DFT results

Crystal & Space group & System & Theory & Remark & Result & measured \\
\hline
InGa3Se3S & P3m1 & at 3 GPa & PBEsol+D3(BJ) & - & hole eff. mass (directional harmonic avg.) 0.194 m₀ & - \\
Cd$_2$Zn$_2$S$_3$Se & P3m1, trigonal & +1.2% axial strain in the [1$\bar{1}$00] direction & PBEsol & - & hole eff. mass (directional harmonic avg.) 0.344 m₀; strain energy per atom 0.522 meV per atom; uniaxial normal stress (compression negative) 0.719 GPa & - \\
Na6CdCl8 & Fm-3m & - & PBE+D3 & doubtful & hole eff. mass (directional harmonic avg.) 2.381 m₀ & - \\
B4 magnesia & - & - & PBEsol & - & hole eff. mass (directional harmonic avg.) 0.969 m₀; polycrystalline shear modulus in the Voigt-Reuss-Hill approximation 41.07 GPa; VRH-averaged elastic modulus E 110.0 GPa; C11 195.3 GPa; C12 104.2 GPa & MgO (Fm-3m): Young's modulus = 303.4 GPa (ceramic); MgO (periclase, Fm-3m): shear modulus = 130.3 GPa (298 K) \\
sodium palladium carbide Na$_2$PdC$_2$ & P$\bar{3}$m1, trigonal & (0001) biaxial strain, ε = +1% & PBE & doubtful & hole eff. mass (directional harmonic avg.) 0.794 m₀ & - \\
SnSiO$_4$ & Cmmm, orthorhombic & (001) biaxial strain, ε = -2% & PBEsol & - & hole eff. mass (directional harmonic avg.) 1.302 m₀; strain energy per atom 11.77 meV per atom; mean in-plane normal stress in the tension-positive convention -9.203 GPa & - \\
demicheleite-(Br) (BiSBr) & Pnma & +2.4% uniaxial strain along [010] & r²SCAN+D3(BJ) & - & hole eff. mass (directional harmonic avg.) 1.119 m₀; strain energy per atom 2.394 meV per atom; uniaxial normal stress (compression negative) 1.176 GPa & - \\
calcium gallium nitride Ca$_6$GaN$_5$ & P6$_3$/mcm, hexagonal & - & r²SCAN+D3(BJ) & - & hole eff. mass (directional harmonic avg.) 2.352 m₀; polycrystalline shear modulus in the Voigt-Reuss-Hill approximation 35.96 GPa; VRH-averaged elastic modulus E 94.05 GPa; C11 159.7 GPa; C12 58.25 GPa & - \\
indium aluminum nitride In$_3$Al$_5$N$_8$ & P3m1, trigonal & - & PBEsol & - & hole eff. mass (directional harmonic avg.) 0.596 m₀ & - \\
BST 50/50 (BaSrTi$_2$O$_6$) & P4/mmm, tetragonal & +2% axial strain in the [110] direction & PBEsol & doubtful & hole eff. mass (directional harmonic avg.) 1.143 m₀ & - \\
ScCl3 & - & sheet & LDA+U & doubtful & hole eff. mass (directional harmonic avg.) 0.736 m₀ & - \\
Ge$_2$SeTe & Cm, monoclinic & ordered, space group Cm, 39% unlike pairs & r²SCAN & - & hole eff. mass (directional harmonic avg.) 0.279 m₀ & - \\
Ga2AlN3 & P3m1 & -1.5% uniaxial strain along [11-20] & PBE & - & hole eff. mass (directional harmonic avg.) 0.497 m₀ & - \\
ScBCO & - & freestanding sheet & PBE & - & hole eff. mass (directional harmonic avg.) 0.406 m₀ & - \\
GeF2 & P212121 & +0.5% biaxial strain in the (100) plane & rev-vdW-DF2 & - & hole eff. mass (directional harmonic avg.) 2.442 m₀; strain energy per atom -0.087 meV per atom; mean in-plane normal stress in the tension-positive convention 0.157 GPa & - \\
Cu2InGaO4 & C2/m & - & PBEsol & doubtful & hole eff. mass (directional harmonic avg.) 2.827 m₀ & - \\